Calculated properties

With B2GP-PLYP-D3(BJ)//ωB97X-D3(BJ), we obtain for electron ionization of gaseous MgF(NH$_{2}$) with neutral loss of MgF to leave NH$_{2}$⁺ and 2 free electrons (remark: not checked against measurements) a thermochemical onset at 0 K of 14.56 eV.

With r2SCAN+rVV10, we obtain for the band of the umbrella of CH3 bonded to N (mixed with the antisymmetric deformation of CH3 bonded to N; 6 modes per cell) at the reacting site after the step N-H* + Hf(NMe2)4 → N-Hf(NMe2)3* + HNMe2 on NH$_{2}$/H-terminated AlN(10$\bar{1}$0) (one NH$_{2}$ on each surface Al, one H on each surface N) (0.9 nm² cell) (remark: noisy force constants; the product may have lower forms) an intensity-weighted band center in the harmonic approximation of 1433 cm^-1 and a harmonic vibrational frequency upon H-to-D isotopic substitution of 1062 cm^-1.